RPBE//rev-vdW-DF2 predicts that CH3CH2CH3 adsorbed on Si-terminated TaSi2(10-12) (remark: the same calculation in rev-vdW-DF2 missed its lab check) has a binding energy to the surface (negative if bound) of 0.15 eV and a formation energy with CH4(g) and H2(g) as reference states of 1.76 eV.

RPA+rSE@PBEsol//r2SCAN+rVV10 predicts that H2O adsorbed on hydroxylated monoclinic ZrO2(-111), with 4.5 bridging OH per nm² (coverage 0.75 per nm², intact) (remark: not checked against measurements; a bond of the surface opens) has a ΔE_ads (negative means binding) of -1.07 eV.

ωB97M-V//r2SCAN+rVV10 gives Ta(NtBu)(NEt2)3 adsorbed on Si(100)-(2×1), with one H on each dimer atom (coverage 0.42 per nm², intact) (remark: not checked against measurements) a ΔE_ads (negative means binding) of -0.95 eV.

r2SCAN+rVV10//rev-vdW-DF2 gives MoOBr2 adsorbed on O-precovered Mo(110) with 8.0 O atoms per nm² (1.12 nm² cell) (remark: the same calculation in rev-vdW-DF2 missed its lab check on clean surfaces) a binding energy to the surface (negative if bound) of -4.08 eV.

vdW-DF2 gives oxygen atom adsorbed on the clean (110) facet of IrO2 (coverage 0.83 per nm²) (remark: the same calculation in r2SCAN+rVV10 missed its lab check; the thin slab distorts) a ΔE_ads (negative means binding) of -3.82 eV and an E_ad referenced to 0.5 O2 of -1.12 eV.

ωB97M-V//r2SCAN+rVV10 gives an otherwise bare Cu2O(111) slab with adsorbed acetic acid (coverage 0.81 per nm², intact) a ΔE_ads (negative means binding) of -1.71 eV.

r2SCAN+rVV10 predicts that HfCl4 on unpassivated, bare Ni(111) (coverage 1.20 per nm², intact) (remark: this method missed its lab check) has a ΔE_ads (negative means binding) of -2.33 eV.

RPA@PBEsol//r2SCAN+rVV10 gives AlCl3 adsorbed on 4H-SiC(0001) with monolayer H termination of the top Si atoms (coverage 1.02 per nm², intact) (remark: not checked against measurements; counts from the monomer, though the vapour can be largely dimers) a ΔE_ads (negative means binding) of -0.29 eV.

HSE06-D3//r2SCAN+rVV10 gives BH3 adsorbed on silanol-terminated α-cristobalite SiO2(101), 4.9 single (non-geminal) silanols per nm² (coverage 0.61 per nm², intact) (remark: the same calculation in r2SCAN+rVV10 missed its lab check; counts from the monomer, though the vapour can be largely dimers) a ΔE_ads (negative means binding) of -0.96 eV.

r2SCAN+rVV10 gives NH adsorbed on hydroxylated monoclinic HfO2(-111), with 2.3 terminal OH and 2.3 bridging OH per nm² (coverage 0.76 per nm², intact) (remark: not checked against measurements) a ΔE_ads (negative means binding) of -2.07 eV.

RPBE-D3//r2SCAN+rVV10 gives TiCl4 on NH2/H-terminated AlN(10-10), one NH2 per top Al and one H per top N (coverage 1.08 per nm², intact) (remark: not checked against measurements) a ΔE_ads (negative means binding) of -1.62 eV.

RPA@PBEsol//r2SCAN+rVV10 gives PH3 on a clean germanium (100) surface, p(2×2) reconstruction with asymmetric (buckled) dimers (coverage 0.78 per nm², intact) (remark: not checked against measurements) a ΔE_ads (negative means binding) of -0.81 eV.

CCSD(T)-corrected RPA+rSE//r2SCAN+rVV10 predicts that H2S on suspended monolayer hexagonal BN (coverage 0.74 per nm², intact) (remark: not checked against measurements) has a ΔE_ads (negative means binding) of -0.16 eV.

rev-vdW-DF2 gives SiBr4 adsorbed on the (10-12) facet of NbSi2 with Si as the terminating layer (remark: this method missed its lab check) a binding energy to the surface (negative if bound) of -0.51 eV and an energy of formation from HBr(g), SiH4(g) and H2(g) of -3.50 eV.

vdW-DF2 gives atomic Cl adsorbed on bare Pt(111) (coverage 0.94 per nm²) (remark: the same calculation in r2SCAN+rVV10 missed its lab check) a ΔE_ads (negative means binding) of -2.41 eV and an E_ad referenced to 0.5 Cl2 of -1.27 eV.

HSE06-D3//r2SCAN+rVV10 predicts that AlEt3 adsorbed on fluorinated α-Al2O3(0001), with 15.3 bridging F per nm² (coverage 0.73 per nm², intact) (remark: not checked against measurements; counts from the monomer, though the vapour can be largely dimers) has a ΔE_ads (negative means binding) of -0.69 eV.

r2SCAN+rVV10 predicts that O(ads) on bare Co(0001), atomic adsorption (coverage 1.19 per nm²) (remark: this method missed its lab check) has a ΔE_ads (negative means binding) of -5.63 eV and an E_ad referenced to 0.5 O2 of -2.79 eV.

rev-vdW-DF2 gives RuO4 adsorbed on bare RuO2(110) (coverage 0.85 per nm², intact) (remark: the same calculation in r2SCAN+rVV10 missed its lab check) a ΔE_ads (negative means binding) of -2.51 eV.

ωB97M-V//r2SCAN+rVV10 predicts that CH4 adsorbed on the hydrogen-terminated Si0.5Ge0.5(100) surface with a (2×1) dimer reconstruction and a single H on each dimer atom (coverage 0.82 per nm², intact) (remark: not checked against measurements; one random arrangement of the alloy) has a ΔE_ads (negative means binding) of -0.17 eV.

r2SCAN+rVV10//rev-vdW-DF2 predicts that H2O_ads on tungsten (110) (remark: the same calculation in rev-vdW-DF2 missed its lab check) has a binding energy to the surface (negative if bound) of -0.86 eV.

optB88-vdW//rev-vdW-DF2 gives CH3(ads) on β-Mo2N(001) (Mo/N-term.) (remark: the same calculation in rev-vdW-DF2 missed its lab check) a binding energy to the surface (negative if bound) of -2.22 eV and a formation energy with CH4(g) and H2(g) as reference states of 0.19 eV.

r2SCAN+rVV10 gives AlMe3 adsorbed on β-Si3N4(0001) with 6.0 F and 6.0 NH per nm² (coverage 0.67 per nm², intact) (remark: not checked against measurements; counts from the monomer, though the vapour can be largely dimers; at best metastable, as a reacted form is lower in r2SCAN+rVV10) a ΔE_ads (negative means binding) of -0.73 eV.

rev-vdW-DF2 gives H2O adsorbed on Rh(111) precovered with 9.9 CO per nm² (1.01 nm² cell) (remark: this method missed its lab check on clean surfaces) a binding energy to the surface (negative if bound) of -0.78 eV and a shift in adsorption energy vs. the clean surface (positive if weaker) of -0.27 eV.

rev-vdW-DF2 predicts that HCOOH adsorbate on the unpassivated Ta-terminated θ-TaN(0001) surface (coverage 1.12 per nm², intact) (remark: the same calculation in r2SCAN+rVV10 missed its lab check; the surface is metastable, as it has a lower form; at best metastable, as a reacted form is lower in r2SCAN+rVV10) has a ΔE_ads (negative means binding) of -2.36 eV.

ωB97M-V//r2SCAN+rVV10 gives AsH3 on the wurtzite ZnO(10-10) facet, hydroxylated with 3.0 terminal and 3.0 bridging OH per nm² and carrying 3.0 H2O per nm² (coverage 0.75 per nm², intact) (remark: not checked against measurements) a ΔE_ads (negative means binding) of -0.34 eV.

r2SCAN+rVV10//rev-vdW-DF2 gives Ru(Me-amd)2(CO)2 adsorbed on Ru(0001) precovered with 10.1 H per nm² (1.59 nm² cell, Me-amd: N,N'-dimethylacetamidinate) (remark: the same calculation in rev-vdW-DF2 missed its lab check on clean surfaces; the search may have missed a lower arrangement of the layer) a binding energy to the surface (negative if bound) of -3.60 eV and a shift in adsorption energy vs. the clean surface (positive if weaker) of 0.70 eV.

rev-vdW-DF2//r2SCAN+rVV10 gives N2 adsorbed on freestanding graphene (coverage 0.77 per nm², intact) a ΔE_ads (negative means binding) of -0.11 eV.

RPBE-D3//r2SCAN+rVV10 gives hexafluorobutadiene adsorbed on hydroxylated anatase TiO2(001), with 4.7 terminal OH per nm² (coverage 0.78 per nm², intact) (remark: not checked against measurements; the real surface's reconstruction is left out) a ΔE_ads (negative means binding) of -0.44 eV.

rev-vdW-DF2 predicts that SiH2(CH3)2_ads on copper (111) (remark: this method missed its lab check) has a binding energy to the surface (negative if bound) of -0.48 eV and an energy of formation from CH4(g), SiH4(g) and H2(g) of -0.01 eV.

vdW-DF2 gives N2 on O-terminated TiN(111), with a full O layer occupying the next N layer's sites (coverage 1.08 per nm², intact) (remark: not checked against measurements; an idealized termination) a ΔE_ads (negative means binding) of -0.12 eV.

optB88-vdW//rev-vdW-DF2 gives TiBr4 on Si-terminated C54 TiSi2(111) with 8.8 preadsorbed Si atoms per nm² (1.36 nm² cell) (remark: the same calculation in rev-vdW-DF2 missed its lab check on clean surfaces) a binding energy to the surface (negative if bound) of -0.80 eV.

optB88-vdW//rev-vdW-DF2 gives Al(C2H5)2(acac) adsorbed on Al/Sc-terminated Al3Sc(111) (acac: acetylacetonate) (remark: the same calculation in rev-vdW-DF2 missed its lab check) a binding energy to the surface (negative if bound) of -1.55 eV and a formation energy w.r.t. Al(s) + CH4(g) + H2O(g) + H2(g) of 4.29 eV.